First-principles data

the reaction C2H4* + O* → CH2CH* + OH* on Ru(10-11); harmonic transition-state theory on rev-vdW-DF2 (remark: this method missed its lab check on barriers); base-10 logarithm of the per-site forward rate constant in s⁻¹ at 200 °C and unit coverages: 2.1; base-10 logarithm of the per-site forward rate constant in s⁻¹ at 300 °C and unit coverages: 4.0; base-10 logarithm of the per-site forward rate constant in s⁻¹ at 400 °C and unit coverages: 5.3; common logarithm of the rate constant of the back reaction in s⁻¹ per site, at 300 °C and unit coverages: 6.2
CH₃NC* → CH₂NC* + H* on Mo(111); harmonic transition-state theory on r²SCAN+rVV10//rev-vdW-DF2 (remark: the same calculation in rev-vdW-DF2 missed its lab check on barriers); log10 of the forward rate constant in s⁻¹ at 200 °C: 6.6; log10 of the forward rate constant in s⁻¹ at 300 °C: 7.6; log10 of the forward rate constant in s⁻¹ at 400 °C: 8.3; common logarithm of the rate constant of the back reaction in s⁻¹ per site, at 300 °C and unit coverages: 5.4
reaction Si(CH3)2(OCH(CH2N(CH3)2)(CH3))* → Si(CH3)(OCH(CH2N(CH3)2)(CH3))* + CH3* on Cu(111); harmonic transition-state theory on RPBE//rev-vdW-DF2; log10 of the forward rate constant in s⁻¹ at 200 °C: 2.4; log10 of the forward rate constant in s⁻¹ at 300 °C: 4.4; log10 of the forward rate constant in s⁻¹ at 400 °C: 5.8; common logarithm of the rate constant of the back reaction in s⁻¹ per site, at 300 °C and unit coverages: 10.0
transfer of the cyclo[C(CH₂)CHCHCHCH] ligand from Ir(cyclo[C(CH₂)CHCHCHCH])(chd)* to the Ir(211) surface, leaving Ir(chd)*, chd: 1,3-cyclohexadiene; harmonic transition-state theory on RPBE//rev-vdW-DF2 (remark: a pose with a barely broken bond is lower; an earlier saddle may be higher); log10 of the forward rate constant in s⁻¹ at 200 °C: 12.3; log10 of the forward rate constant in s⁻¹ at 300 °C: 12.5; log10 of the forward rate constant in s⁻¹ at 400 °C: 12.7
reaction Ti(N(CH3)2)2Cl2* → Ti(CH3NCH2)(N(CH3)2)Cl2* + H* on Si-terminated C54-TiSi2(111); harmonic transition-state theory on optB88-vdW//rev-vdW-DF2 (remark: the same calculation in rev-vdW-DF2 missed its lab check on barriers; the barrier may be too low, as DFT didn't follow the whole path); log10 of the forward rate constant in s⁻¹ at 200 °C: 0.0; log10 of the forward rate constant in s⁻¹ at 300 °C: 2.3; log10 of the forward rate constant in s⁻¹ at 400 °C: 3.9; common logarithm of the rate constant of the back reaction in s⁻¹ per site, at 300 °C and unit coverages: 6.7; log10 of the fraction of gas-phase collisions with the surface that lead to reaction at 300 °C: -3.8
C₂H₆ dissociation (C₂H₆* → 2 CH₃*) on the Si termination of PtSi(011) (b < a < c setting); harmonic transition-state theory on r²SCAN+rVV10//rev-vdW-DF2 (remark: the same calculation in rev-vdW-DF2 missed its lab check on barriers); log10 of the forward rate constant in s⁻¹ at 200 °C: -5.8; log10 of the forward rate constant in s⁻¹ at 300 °C: -2.6; log10 of the forward rate constant in s⁻¹ at 400 °C: -0.4; common logarithm of the rate constant of the back reaction in s⁻¹ per site, at 300 °C and unit coverages: -19.3; log10 of the fraction of gas-phase collisions with the surface that lead to reaction at 300 °C: -14.4
SiBrI₂* → SiI₂* + Br* on the Si-terminated (10-11) surface of hexagonal MoSi₂; harmonic transition-state theory on rev-vdW-DF2 (remark: this method missed its lab check on barriers; the surface itself rearranges); log10 of the forward rate constant in s⁻¹ at 200 °C: 9.4; log10 of the forward rate constant in s⁻¹ at 300 °C: 10.0; log10 of the forward rate constant in s⁻¹ at 400 °C: 10.4; common logarithm of the rate constant of the back reaction in s⁻¹ per site, at 300 °C and unit coverages: 2.9
reaction Mo(C6H6)2* → Mo(cyclo[CCHCHCHCHCH])(C6H6)* + H* on Si-terminated Mo3Si(110); harmonic transition-state theory on optB88-vdW//rev-vdW-DF2 (remark: the same calculation in rev-vdW-DF2 missed its lab check on barriers; the barrier may be too low, as DFT didn't follow the whole path); log10 of the forward rate constant in s⁻¹ at 200 °C: 5.9; log10 of the forward rate constant in s⁻¹ at 300 °C: 7.0; log10 of the forward rate constant in s⁻¹ at 400 °C: 7.8; common logarithm of the rate constant of the back reaction in s⁻¹ per site, at 300 °C and unit coverages: -5.2; log10 of the fraction of gas-phase collisions with the surface that lead to reaction at 300 °C: -0.4